Simulation summary

Calculations on the reaction PH2(tBu) → PH(tBu)* + H* (PH2(tBu) = (tert-butyl)phosphine) on bare (100)-oriented Si surface reconstructed into a p(2×2) pattern of tilted dimers (1.18 nm² supercell, gas pressure 10 Pa) with transition-state theory on optB88-vdW//r2SCAN+rVV10 (remark: r2SCAN+rVV10 missed its lab check on sticking probabilities; a lower path may exist) yield an Ea(from adsorbed state, 250 °C) in the Arrhenius rate law of 0.43 eV, a log10[k(250 °C)/s⁻¹] for the adsorbed precursor state reacting of 8.7, a decadic logarithm of the reverse reaction rate constant, k in s⁻¹, at 250 °C of 4.3 and a lg(rf / s⁻¹) per site, reverse reaction excluded, T = 250 °C of 4.4.
With PBEsol, we obtain for polar orthorhombic (Pca21) Hf0.5Zr0.5O2 with Sn on 6.25% of the cation sites ((001) film at -2% biaxial strain, one quasi-random Hf15Zr15Sn2O64 cell, single domain, axis 1 the long one and 3 along the polarization as counted from fluorite) (remark: not checked against measurements) a d33,f along the film normal of -2.34 pm/V.